DFT results

α-silicon nitride, Na dopant on a Si site (Na(Si)) (site 2 of 2), sublattice concentration 1/24 by DFT-PBEsol (remark: doubtful: the cell isn't fully relaxed) -> net spin magnetisation per cell 3 μB, largest single-site spin moment (m_max) 0.420 μB
KAs4O6Br (P6/mmm, hexagonal), neutral Br self-interstitial (Br(i)), 36-site supercell by DFT-r2SCAN -> net spin magnetisation per cell 1 μB, largest single-site spin moment (m_max) 0.392 μB